Calculated properties

According to PET-OMat-S (machine-learned potential), Fe2Ga3 [P-3m1, trigonal] has an E_f of -0.12 eV/atom.